Crystal, Space group, Functional, Atomic volume [Å^3/atom]
Sc6Ag3Zn, "P21/m, no. 11", r2SCAN, 20.5